{"formula": "SeV", "case": "(112̄0)-oriented film, thickness of about 7 Å, with substitution of the outermost Se by S", "xc": "GGA-PBEsol", "magnetic moment [μB per atom]": 1.04}
{"formula": "B₂CoFe", "sg": "Amm2", "case": "(0 1 0) surface, 4.3 Å thick", "xc": "GGA-PBE", "magnetic moment [μB per atom]": 0.53}
{"formula": "Fe3CoPdNi", "sg": "Amm2", "case": "(010) surface, 3.6 Å film", "xc": "GGA-PBEsol", "magnetic moment [μB per atom]": 1.93}
{"formula": "AlMn₈Nb₃", "sg": "P3m1", "xc": "r²SCAN", "remark": "doubtful", "magnetic moment [μB per atom]": 0.71}